We ran DFT (PBEsol) on strontium incorporated on the barium sublattice in rhombohedral CuBa (space group #166) (substitution level 1/14) and found that its substitution energy is -0.05 eV.